formula  symmetry  case  theory  theoretical energy gap [eV]
Sr2YAgSe4  P2/m, monoclinic  at 8 GPa  GW (G0W0 from HSE06)  1.65